CoInNbS3 [P21/m] / r2SCAN meta-GGA / ρλ figure of merit along the worst transport axis: 707 ×10⁻¹⁶ Ω m²
Ti3NbZn [C2/m] / r2SCAN meta-GGA / ρλ figure of merit along the worst transport axis: 30.2 ×10⁻¹⁶ Ω m²
Ti2FeGa2 [I41/amd] / r2SCAN meta-GGA / ρλ figure of merit along the worst transport axis: 112 ×10⁻¹⁶ Ω m² / spin polarisation of the current: -63 %
BaIrPdGa2 [P4/nmm] / r2SCAN meta-GGA / ρλ figure of merit along the worst transport axis: 26.7 ×10⁻¹⁶ Ω m²
Ca2RuCu3Ga4 [P-4m2] / r2SCAN meta-GGA / ρλ figure of merit along the worst transport axis: 28.9 ×10⁻¹⁶ Ω m²
Ca3Ni4B4N3 [I4/mmm] / r2SCAN meta-GGA / ρλ figure of merit along the worst transport axis: 59.8 ×10⁻¹⁶ Ω m²
Co2NiCuN [P4/mmm] / r2SCAN meta-GGA / ρλ figure of merit along the worst transport axis: 16.7 ×10⁻¹⁶ Ω m² / spin polarisation of the current: 30 %
V3Ge [P4/mmm] / r2SCAN meta-GGA / ρλ figure of merit along the worst transport axis: 12.6 ×10⁻¹⁶ Ω m²